Computed values

compound & space group & system & theory & work function [eV] & measured \\
\hline
cubic Laves phase lanthanum dialuminide(1 0 0) & Fd-3m, no. 227 & terminated by a half layer of Al, with La beneath & r2SCAN & 3.15 & - \\
Al$_2$Ru$_2$LaB(0 0 1) & P4/mmm, no. 123 & La-terminated, with Al beneath & r2SCAN & 2.22 & - \\
ZnRh$_3$Mg$_2$(1 1 0) & Cmmm, no. 65 & terminated by a half layer of Rh, with Mg, Rh and Zn beneath & r2SCAN & 4.02 & - \\
Cu$_2$LuO$_4$(2 1 1) & I4$_1$/a, no. 88 & O-terminated, with Cu beneath & r2SCAN & 5.39 & - \\
SmRh$_3$C(111) slab & Pm-3m & SmRh$_3$-terminated, with C beneath & r2SCAN & 4.19 & - \\
MnInCr$_4$S$_8$(100) slab & F-43m & Cr$_2$S$_2$-terminated, with 2 S beneath & r2SCAN & 5.70 & - \\
gamma-iron(1 1 0) & - & Fe-terminated, with Fe beneath & r2SCAN & 3.85 & Fe (γ, Fm-3m): work function = 4.31 eV (thermionic) \\
diiron boride(0 0 1) & Fddd, no. 70 & terminated by 2 Fe, with Fe beneath & r2SCAN & 4.45 & Fe2B (I4/mcm): work function = 3.3 eV \\
YNb2Al4 & I4/mmm & (110) surface, ending in YAl2 over Al & r2SCAN & 4.08 & - \\
AlGaAu$_2$Y(1 0 0) & P4/nmm, no. 129 & AlGaAu2Y-terminated, with AlGaAu2Y beneath & r2SCAN & 4.33 & - \\
Rh$_4$Sc$_3$Ca(10-11) & R-3m, no. 166 & Ca-terminated, with Rh beneath & r2SCAN & 2.60 & - \\
GaCr$_3$N(1 1 0) & P-4m2, no. 115 & CrGaN-terminated, with 2 Cr beneath & r2SCAN & 4.27 & - \\
La2PdGa10 & I4/mmm & (001) surface, ending in Ga over 2 Ga and Ga & r2SCAN & 4.25 & - \\
V2B3 & Cmcm & (131) surface, ending in B over B and VB & r2SCAN & 4.68 & - \\
Sc$_2$SbTe(10-11) & P6$_3$/mmc, no. 194 & terminated by a half layer of Sb, with Te beneath & r2SCAN+rVV10 & 4.25 & - \\
Ga$_3$Ir$_2$NiZr$_2$Hf(1 3 1) & Amm2, no. 38 & terminated by 2 Ir, with HfZr beneath & r2SCAN & 4.24 & - \\
PtSc$_2$(0 0 1) & Pnma, no. 62 & Sc-terminated, with Pt beneath & r2SCAN & 3.07 & - \\
Sn$_3$Co$_2$Te$_3$(01-12) & R-3, no. 148 & Te-terminated, with Sn$_3$Te$_2$ beneath & r2SCAN & 4.54 & - \\
Sc$_2$Te(1 0 1) & Pnma, no. 62 & Sc-terminated, with Sc, Te, Sc, Te and Sc beneath & r2SCAN & 3.01 & - \\
Sn$_3$YLa$_{12}$(1 0 0) & P4/mmm, no. 123 & terminated by 8 La, with La$_4$YSn$_3$ beneath & r2SCAN & 3.00 & - \\
YNi4Al8 & I4/mmm & (101) surface, ending in Al over YNi2Al2 & r2SCAN & 4.13 & - \\
Zr4BN2 & Cmcm & (130) surface, ending in ZrB over 2 Zr & r2SCAN & 3.43 & - \\
InAu$_4$Hf(2 0 -1) & C2/m, no. 12 & terminated by a half layer of Au$_2$In, with HfAu$_2$ beneath & r2SCAN & 4.34 & - \\
Cr$_2$Zr(1 0 1) & I4$_1$/amd, no. 141 & Zr-terminated, with Cr beneath & r2SCAN & 3.91 & - \\
Co$_3$Y$_2$Si$_5$(1 1 0) & C2/c, no. 15 & terminated by a half layer of Y, with Si beneath & r2SCAN & 3.90 & - \\
Mn$_2$Y$_2$Si$_2$C(1 0 0) & C2/m, no. 12 & Y-terminated, with C beneath & r2SCAN & 2.46 & - \\
Sc5WRu6 & Cmmm & (001) surface, ending in 3 Sc over 3 Ru & r2SCAN & 2.97 & - \\
FeSi-type AlPd(1 0 0) & - & AlPd-terminated, with AlPd beneath & r2SCAN & 4.37 & - \\
Ca11Bi10 & I4/mmm & (001) surface, ending in 4 Ca over Bi & r2SCAN+rVV10 & 2.88 & - \\
Fe$_2$ZrSi$_2$(1 0 3) & I4/mmm, no. 139 & Fe-terminated, with Si beneath & r2SCAN & 4.26 & - \\
VZnSF$_5$(0 0 1) & P-1, no. 2 & terminated by a half layer of S, with a half layer of S and Zn beneath & r2SCAN & 5.46 & - \\
Cu$_2$Ti$_3$Zr(1 0 0) & P4mm, no. 99 & terminated by a half layer of Ti$_2$Cu, with ZrTiCu beneath & r2SCAN & 3.67 & - \\